Calculations on VCo6Ge (P4/mmm) with DFT (r2SCAN) (remark: doubtful) yield a N(E) within ~0.4 eV of E_F of 0.852 states/eV per atom, a spin polarization around the Fermi energy of -54.30 % and a maximum spin magnetic moment on a single atom of 1.746 μ_B. Calculations on V_Ca⁰ in Ca2Ir4ZnGe3 (P-4m2) (30-atom cell) with DFT (PBEsol) yield a N(E) within ~0.4 eV of E_F of 0.360 states/eV per atom. Calculations on Te_Sb (next to 1 In and 5 Sn) in InSn2Sb3 (I4/mmm) (1 in 15) with v2-sregTM yield a N(E) within ~0.4 eV of E_F of 0.466 states/eV per atom. Calculations on Ta3Ru (P4/mmm) with DFT (LDA) yield a N(E) within ~0.4 eV of E_F of 0.587 states/eV per atom. With rev-vdW-DF2, we obtain for Ca3AuAl3Ge2 (P31m) a N(E) within ~0.4 eV of E_F of 0.209 states/eV per atom. With DFT (r2SCAN), we obtain for Sb_Sn in SrMg6Sn2 (P4/mmm) (1 in 8) (remark: doubtful) a N(E) within ~0.4 eV of E_F of 0.337 states/eV per atom. With DFT (PBEsol), we obtain for V_Ga⁰ (11-fold site) in Rh3Ga4 (R-3m) (28-atom cell) a N(E) within ~0.4 eV of E_F of 0.451 states/eV per atom. With SG4, we obtain for Ti3Sn (Pm-3m) a N(E) within ~0.4 eV of E_F of 1.509 states/eV per atom. With DFT (PBEsol), we obtain for Sc_Ta (14-fold site) in Zr2Ta3Ge4 (P2_1/c) (1 in 12) a N(E) within ~0.4 eV of E_F of 0.320 states/eV per atom. With DFT (r2SCAN), we obtain for In_Si in MgNi2Si2 (I4/mmm) (1 in 10) a N(E) within ~0.4 eV of E_F of 0.467 states/eV per atom. Calculations on a neutral In vacancy in Mg6ZnIn2 (P-62m) (27-atom cell) with HSEsol yield a N(E) within ~0.4 eV of E_F of 0.321 states/eV per atom. With GAM, we obtain for ordered W0.5Mo0.5Ge0.5Si1.5 (Cmcm) a N(E) within ~0.4 eV of E_F of 0.150 states/eV per atom. With DFT (PBEsol), we obtain for Zr8Si (I4/mmm) a N(E) within ~0.4 eV of E_F of 1.116 states/eV per atom. Calculations on Ca8PN4 (F-43m) with HISS (remark: doubtful: the average over energy may be far from the value at the Fermi level itself, and can even change the other way) yield a N(E) within ~0.4 eV of E_F of 0.194 states/eV per atom. With MS0, we obtain for Sn_Sb (next to 4 Ga and 2 Sb) in ordered In0.4Ga0.6Sb (F222) (1 in 15) a N(E) within ~0.4 eV of E_F of 0.410 states/eV per atom. Calculations on Sc2NbB6 (P6/mmm) with hybrid DFT (HSE06) yield a N(E) within ~0.4 eV of E_F of 0.147 states/eV per atom. With DFT (r2SCAN), we obtain for a neutral F vacancy in KCuF3 (Pm-3m) (40-atom cell) a N(E) within ~0.4 eV of E_F of 0.330 states/eV per atom. Calculations on CaFeIrP2 (I-4m2) with DFT (LDA) yield a N(E) within ~0.4 eV of E_F of 0.491 states/eV per atom. With rMS-RPBEl, we obtain for Ca2Cu3NiAs4 (P-4m2) a N(E) within ~0.4 eV of E_F of 0.373 states/eV per atom. With DFT (r2SCAN), we obtain for IrPtSi (P4/nmm) a N(E) within ~0.4 eV of E_F of 0.443 states/eV per atom. With DFT (PBEsol), we obtain for Sb_Ni (site 1 of 2) in SrNi4O8 (R-3m) (1 in 8) a N(E) within ~0.4 eV of E_F of 0.411 states/eV per atom, a spin polarization around the Fermi energy of 43.29 %, a cell spin magnetic moment of 4.913 μ_B and a maximum spin magnetic moment on a single atom of 1.155 μ_B. Calculations on V_Np⁰ in NpOS (P4/nmm) (24-atom cell) with DFT (r2SCAN) (remark: doubtful) yield a N(E) within ~0.4 eV of E_F of 0.787 states/eV per atom and a spin polarization around the Fermi energy of 79.26 %. With optB88-vdW, we obtain for SnGe11 (Cm) a N(E) within ~0.4 eV of E_F of 0.050 states/eV per atom. Calculations on Cu_Rh in ZrRhAs (Pnma) (25% Cu) with DFT (PBEsol) yield a N(E) within ~0.4 eV of E_F of 0.457 states/eV per atom. With vdW-DF3-opt2, we obtain for a neutral As vacancy in TiRh5As (P4/mmm) (28-atom cell) a N(E) within ~0.4 eV of E_F of 0.954 states/eV per atom. Calculations on Ta_Ru⁰ (next to 2 Ta and 6 Ti) in Ti5TaRu6 (Immm) (24-atom cell) with r2SCAN+rVV10 (remark: doubtful: the average over energy may be far from the value at the Fermi level itself, and can even change the other way) yield a N(E) within ~0.4 eV of E_F of 0.335 states/eV per atom. With DFT (LDA), we obtain for V_Sn⁰ in Ni8Sn2Sb (Immm) (33-atom cell) a N(E) within ~0.4 eV of E_F of 0.962 states/eV per atom. Calculations on Sc_Ni in fluorite-type nickel disilicide (1 in 8) with DFT (LDA) yield a N(E) within ~0.4 eV of E_F of 0.334 states/eV per atom. Calculations on V_Si⁰ in BaAl2Si2 (I4/mmm) (25-atom cell) with DFT (LDA) yield a N(E) within ~0.4 eV of E_F of 0.333 states/eV per atom. Calculations on Pd_Pt (next to 4 Cu and 8 Pt) in WPt6Cu (P4/mmm) (1 in 24) with DFT (PBEsol) yield a N(E) within ~0.4 eV of E_F of 0.718 states/eV per atom. Calculations on Mg_In in Lu2Ni2In (P4/mbm) (1 in 6) with SG4 yield a N(E) within ~0.4 eV of E_F of 0.697 states/eV per atom. With r2SCAN+D3(BJ), we obtain for HfVS4 (P-3m1) a N(E) within ~0.4 eV of E_F of 0.376 states/eV per atom, a spin polarization around the Fermi energy of 87.62 % and a maximum spin magnetic moment on a single atom of 1.263 μ_B.